Calculated properties

Within r²SCAN+rVV10, orthorhombic Na$_2$PbPoSe$_4$ (space group Cmmm) is found to have a density of 6.25 g/cm³, a cohesive energy of 3.02 eV/atom and a states at Fermi level of 0.025 per eV per atom. hexagonal SrNiSb (space group P6$_3$/mmc) was studied in r2SCAN, where its density equals 5.86 g/cm³, its cohesive energy equals 3.72 eV/atom and its states at Fermi level equals 0.719 per eV per atom. HfTiIr6 (space group P4/mmm) was studied in r2SCAN, where its density equals 19.35 g/cm³, its energy above competing phases equals 5 meV/atom, its cohesive energy equals 7.53 eV/atom and its states at Fermi level equals 0.67 per eV per atom. KZnBe3F9 (space group P-6c2) was studied in r2SCAN, where its density equals 2.79 g/cm³, its energy above competing phases equals -13 meV/atom and its cohesive energy equals 4.82 eV/atom. Within r2SCAN, orthorhombic Sn$_2$IF$_3$ (space group C222$_1$) is found to have a density of 4.98 g/cm³, an energy above competing phases of -7 meV/atom and a cohesive energy of 3.68 eV/atom. vacancy-ordered double perovskite Rb$_2$PtI$_6$ was studied in r²SCAN+rVV10, where its density equals 5.36 g/cm³, its energy above competing phases equals -56 meV/atom and its cohesive energy equals 2.74 eV/atom. Within r²SCAN+rVV10, B1 TlCl is found to have a density of 6.18 g/cm³, an energy above competing phases of 38 meV/atom and a cohesive energy of 3.01 eV/atom. In experiments on TlCl (Fm-3m), the density is 6.37 g/cm³ (NaCl structure). In experiments on TlCl (Pm-3m), the cohesive energy is 2.6 eV per atom. Within r²SCAN+rVV10, trigonal PdO$_2$ (space group P$\bar{3}$m1) is found to have a density of 6.89 g/cm³, an energy above competing phases of 32 meV/atom and a cohesive energy of 3.86 eV/atom. In experiments on PdO2 (rutile, P42/mnm), the density is 7.44 g/cm³ (powder, pycnometric). Lu3Ni3Pb2 (space group Cmcm) was studied in r²SCAN+rVV10, where its density equals 11.65 g/cm³, its cohesive energy equals 4.80 eV/atom and its states at Fermi level equals 0.565 per eV per atom. tetragonal Li$_3$Pt$_2$Sb$_2$ (space group P$\bar{4}$m2) was studied in r2SCAN, where its density equals 9.00 g/cm³, its cohesive energy equals 3.74 eV/atom and its states at Fermi level equals 0.40 per eV per atom. Within r2SCAN, rhombohedral Au$_4$Tl$_3$ (space group R$\bar{3}$m) is found to have a density of 14.52 g/cm³, an energy above competing phases of 27 meV/atom, a cohesive energy of 2.87 eV/atom and a states at Fermi level of 0.31 per eV per atom. hexagonal NbSi$_2$P$_4$H (space group P6$_3$/mmc) was studied in r²SCAN+rVV10, where its density equals 3.35 g/cm³, its energy above competing phases equals 12 meV/atom and its cohesive energy equals 4.49 eV/atom. rhombohedral KScP$_2$O$_7$ (space group R3) was studied in r2SCAN, where its density equals 2.72 g/cm³ and its cohesive energy equals 5.71 eV/atom. Within r2SCAN, trigonal GeO$_2$ (space group P$\bar{3}$1m) is found to have a density of 6.34 g/cm³, an energy above competing phases of 125 meV/atom and a cohesive energy of 4.88 eV/atom. As measured, GeO2 (phase not stated) has a cohesive energy of 5.01 eV per atom (heats of formation). As measured, GeO2 (tetragonal, P42/mnm) has a density of 6.229 g/cm³. tetragonal CsAlGeS$_4$ (space group I$\bar{4}$) was studied in r²SCAN+rVV10, where its density equals 3.04 g/cm³, its energy above competing phases equals 5 meV/atom and its cohesive energy equals 4.08 eV/atom. hexagonal RbTa$_3$O$_6$ (space group P$\bar{6}$2m) was studied in r²SCAN+rVV10, where its density equals 7.59 g/cm³, its energy above competing phases equals 149 meV/atom and its cohesive energy equals 6.95 eV/atom. orthorhombic PbZnVO$_4$(OH) (space group P2$_1$2$_1$2$_1$) was studied in r²SCAN+rVV10, where its density equals 6.32 g/cm³, its energy above competing phases equals -42 meV/atom and its cohesive energy equals 4.87 eV/atom. When PbZnVO4(OH) (descloizite, Pnma) is measured, the density is 6.2 g/cm³ (from specific gravity). Within r²SCAN+U, gamma-LiFeO2 (space group I41/amd) is found to have a density of 4.40 g/cm³ and an energy above competing phases of -60 meV/atom. As measured, LiFeO2 (cubic, Fm-3m) has a density of 4.368 g/cm³ (single crystal). Within r2SCAN, tetragonal KHg$_4$ (space group I4/mmm) is found to have a density of 9.19 g/cm³, an energy above competing phases of 32 meV/atom, a cohesive energy of 0.74 eV/atom and a states at Fermi level of 0.40 per eV per atom. Within r2SCAN, WC-type ZrSe (space group P$\bar{6}$m2) is found to have a density of 7.02 g/cm³, an energy above competing phases of -141 meV/atom, a cohesive energy of 5.66 eV/atom and a states at Fermi level of 0.08 per eV per atom. Within r2SCAN, cubic Li$_2$ZnGe (space group F$\bar{4}$3m) is found to have a density of 4.45 g/cm³, an energy above competing phases of 25 meV/atom and a cohesive energy of 2.49 eV/atom. Experimentally, Li2ZnGe (low-temperature β, Li2ZnSi type, P-3m1) has a density of 3.77 g/cm³ (X-ray density, X-ray diffraction). Within r2SCAN, orthorhombic Ca$_3$La(BO$_3$)$_3$ (space group Amm2) is found to have a density of 3.55 g/cm³ and a cohesive energy of 6.56 eV/atom. Within r2SCAN, orthorhombic TlAgS (space group Pnma) is found to have a density of 7.84 g/cm³, an energy above competing phases of 12 meV/atom and a cohesive energy of 2.92 eV/atom. Within r2SCAN, SmCo2N2 (space group I4/mmm) is found to have a density of 8.55 g/cm³, an energy above competing phases of 395 meV/atom and a states at Fermi level of 0.45 per eV per atom. Within r2SCAN, tetragonal Nb$_2$Be$_2$Ge (space group P4/mbm) is found to have a density of 6.98 g/cm³, an energy above competing phases of 170 meV/atom, a cohesive energy of 5.12 eV/atom and a states at Fermi level of 0.52 per eV per atom. monoclinic LiTaSiO$_5$ (space group P2$_1$/c) was studied in r²SCAN+rVV10, where its density equals 5.19 g/cm³, its energy above competing phases equals -4 meV/atom and its cohesive energy equals 6.64 eV/atom. HgIn2NbF6 (space group P-3) was studied in r²SCAN+rVV10, where its density equals 6.09 g/cm³, its cohesive energy equals 4.18 eV/atom and its states at Fermi level equals 0.191 per eV per atom. Within r²SCAN+rVV10, KGeBrCl2 (space group Pna21) is found to have a density of 2.95 g/cm³, an energy above competing phases of 26 meV/atom and a cohesive energy of 3.22 eV/atom. cubic LiIr$_2$Ge (space group Fm$\bar{3}$m) was studied in r2SCAN, where its density equals 15.10 g/cm³, its cohesive energy equals 5.34 eV/atom and its states at Fermi level equals 0.213 per eV per atom. Within r2SCAN, hexagonal Nb$_4$C$_3$S (space group P$\bar{6}$m2) is found to have a density of 7.27 g/cm³, a cohesive energy of 7.18 eV/atom and a states at Fermi level of 0.322 per eV per atom. Within r2SCAN, cubic Li$_2$MgIn (space group F$\bar{4}$3m) is found to have a density of 3.25 g/cm³, an energy above competing phases of 5 meV/atom, a cohesive energy of 2.11 eV/atom and a states at Fermi level of 0.28 per eV per atom. Within r²SCAN+rVV10, monoclinic TlAg$_3$Se$_2$ (space group C2/m) is found to have a density of 8.20 g/cm³, an energy above competing phases of 5 meV/atom and a cohesive energy of 3.09 eV/atom.